DFT results

We ran HSE06 hybrid DFT on Au on Si's site next to interstitial Cr in diamond cubic Si (Fd-3m) (charge -1, spin 2, about Cs symmetry, nucleus: Si with 4 Si at 2.36 Å, 6.08 Å from the atom with the most spin, mean of 2 alike) (remark: sensitive to the k-mesh; the isotropic part lacks core polarization) and found that its ²⁹Si HFC A$_{xx}$ (principal value of smallest magnitude) is 4.84 MHz, its middle principal silicon-29 HFC value by magnitude is 5.09 MHz and its largest-magnitude principal component of A(²⁹Si) is 7.09 MHz.
We ran LAK on r2SCAN geometries on an O atom (bonded to 1 In and 2 Ga; 3.03 Å from the defect) at interstitial H (charge -1; as a hydroxyl; nearest metals Zn at 2.5 Å, Zn at 2.5 Å, Ga at 2.6 Å, Ga at 2.6 Å and Ga at 2.9 Å) in non-crystalline In–Ga–Zn oxide with [In]:[Ga]:[Zn] = 1:2:1 (remark: such values missed their lab check; a learned potential made the glass; metals trap two of the electrons, and in HSE06 such forms are almost never as stable as charge +1; includes a lasting rearrangement of the glass) and found that its ¹⁷O quadrupole coupling constant (C_Q) is -4.51 MHz.